DFT results

| compound | symmetry | case | theory | remark | E$_f$ [eV] |
|---|---|---|---|---|---|
| YAg5Al7 | C2 | neutral Al-on-Ag antisite (next to 4 Ag and 6 Al), 26-atom cell, from the pure elements | DFT (LDA) | doubtful: it includes the strain energy of another functional's geometry | 0.42 |
| Pb8S4SeTe3 | P-1 | neutral Se-on-Pb antisite (site 1 of 4), 32-atom cell, from the pure elements | DFT (PBEsol) | - | 2.06 |
| ordered In$_{0.8}$Ga$_{0.2}$As | Cm | neutral In vacancy (site 4 of 4), 30-site supercell, all Δμ = 0 relative to the elemental phases | PET-OMat-S (machine-learned potential) | - | 3.04 |
| Ca8Pt5Au | I-4 | neutral Ca vacancy (site 1 of 2), 28-atom cell, from the pure elements | PET-OMat-S (machine-learned potential) | - | 1.65 |